According to HSE06 ΔSCF on r2SCAN+rVV10 geometries, a C atom (bonded to 3 H and In; one of 3 alike) of intact adsorbed InMe3 on α-cristobalite SiO2(101) with 4.9 Q³ silanols/nm² (adsorbate coverage of 0.61 per nm²) (remark: not checked against measurements) has a C 1s core-level shift relative to C bonded to 3 H and In in gas-phase InMe3 of -0.77 eV. At the RPBE ΔSCF on r2SCAN+rVV10 geometries level, a C atom (in C14H17Ru; bonded to H, 2 C and Ru, and to Ru of the surface) of reacted Ru(EtCp)2 (split into C14H17Ru (on Al and Ru) and H (on Ru)) on bare RuAl (110) substrate (adsorbate coverage of 1.00 per nm²) (remark: not checked against measurements; other products may be lower) shows an E_B(C 1s) + Φ(adsorbate-free surface) − E_B(C 1s of C bonded to H, 2 C and Ru in gaseous Ru(EtCp)2, heavy neighbors at 1.43, 1.43 and 2.18 Å) of -0.68 eV. At the PBEsol ΔSCF on r2SCAN+rVV10 geometries level, a C atom (bonded to 3 H and C; one of 3 alike) of intact adsorbed tBuNH2 on clean (100) surface of silicon with p(2×2) ordering of buckled dimers (adsorbate coverage of 0.85 per nm²) (remark: not checked against measurements) shows a core-level C 1s binding-energy shift (relative to C bonded to 3 H and C in gaseous tBuNH2) of -0.19 eV. At the r2SCAN ΔSCF on r2SCAN+rVV10 geometries level, a C atom (bonded to H, O and 2 C) of intact adsorbed iPrOH on Ru(0001) slab with an ordered (2×2) overlayer of O adatoms in threefold hcp positions (¼ monolayer) (adsorbate coverage of 0.99 per nm²) (remark: not checked against measurements) shows a core-level C 1s binding-energy shift (relative to C bonded to H, O and 2 C in gaseous iPrOH, after adding the adsorbate-free surface's work function) of -0.60 eV, an initial-state part of the C 1s shift (relative to C bonded to H, O and 2 C in gaseous iPrOH, after adding the adsorbate-free surface's work function) of 1.47 eV and a final-state (screening) part of the C 1s shift (relative to C bonded to H, O and 2 C in gaseous iPrOH, after adding the adsorbate-free surface's work function) of -2.07 eV. According to r2SCAN ΔSCF on r2SCAN+rVV10 geometries, a C atom (in C13H17Hf; bonded to 3 C and Hf; one of 2 alike) of the adsorbed product of the step O-H* + Hf(MeCp)2Me(OMe) → O-Hf(MeCp)2Me* + MeOH on hydroxylated monoclinic HfO2(-111), with 2.3 terminal OH and 2.3 bridging OH per nm² (coverage 0.76 per nm²) (remark: not checked against measurements; the product may have lower forms) has a core-level C 1s binding-energy shift (relative to C bonded to 3 C and Hf in gaseous Hf(MeCp)2Me(OMe)) of -0.37 eV, an initial-state part of the C 1s shift (relative to C bonded to 3 C and Hf in gaseous Hf(MeCp)2Me(OMe)) of 0.54 eV and a final-state (screening) part of the C 1s shift (relative to C bonded to 3 C and Hf in gaseous Hf(MeCp)2Me(OMe)) of -0.91 eV. At the r2SCAN ΔSCF on HSE06 geometries level, a C atom (bonded to 1 H at 1.08 Å and 3 Si at 1.85 to 1.89 Å; bonded to the added H; 2.2 Å into the 4H-SiC from the interface) at a Si vacancy with added 4 H (charge 0; 1.9 Å into the 4H-SiC from the interface) in a stack of nitrided SiO2 on 4H-SiC(11-20) (remark: atoms' shifts narrowly missed their lab check; one small model of the interface) shows a C 1s BE shift (reference: mean peak position inside defect-free 4H-SiC) of 0.14 eV. According to RPBE ΔSCF on r2SCAN+rVV10 geometries, a C atom (bonded to 3 C and Ru; one of 2 alike) of intact adsorbed Ru(EtCp)2 on bare Ir(111) (coverage 0.98 per nm²) (remark: not checked against measurements; partly dissociated, with a bond stretched by over 18%; at best metastable, as a reacted form is lower; the hole is probably overscreened in this small cell; a charge-transfer final state, so the main line may lie higher) has a core-level C 1s binding-energy shift (relative to C bonded to 3 C and Ru in gaseous Ru(EtCp)2, after adding the adsorbate-free surface's work function) of 0.81 eV. At the r2SCAN ΔSCF on r2SCAN+rVV10 geometries level, a C atom (in CO; bonded to O, and to 3 Mo of the surface) of reacted CO2 (split into O (on Mo) and CO (on Mo)) on clean Mo(110) surface (adsorbate coverage of 0.89 per nm²) (remark: not checked against measurements; other products may be lower) shows a XPS chemical shift of C 1s vs. C bonded to 2 O in CO2(g) (adsorbate-free surface work function added) of -8.28 eV, an initial-state C 1s CLS vs C bonded to 2 O in CO2(g), after adding Φ of the adsorbate-free surface of -2.26 eV and a final-state (FS) term of the C 1s CLS (ref. C bound to 2 O in CO2 gas, adsorbate-free surface WF added) of -6.02 eV. According to HSE06 ΔSCF on r2SCAN+rVV10 geometries, a C atom (in C13H17HfO; bonded to 3 H and C; one of 2 alike) of the adsorbed product of the step N-H* + Hf(MeCp)2Me(OMe) → N-Hf(MeCp)2(OMe)* + CH4 on β-Si3N4(0001) slab terminated by 6.0 NH2 and 6.0 NH per square nanometer of surface (adsorbate coverage of 0.67 per nm²) (remark: not checked against measurements; the product may have lower forms) has a core-level C 1s binding-energy shift (relative to C bonded to 3 H and C in gaseous Hf(MeCp)2Me(OMe)) of -0.70 eV. According to PBEsol ΔSCF on r2SCAN+rVV10 geometries, a C atom (bonded to H, O and 2 C) of intact adsorbed iPrOH on bare α-Al2O3(0001) (coverage 0.73 per nm²) (remark: not checked against measurements) has a core-level C 1s binding-energy shift (relative to C bonded to H, O and 2 C in gaseous iPrOH) of 0.45 eV.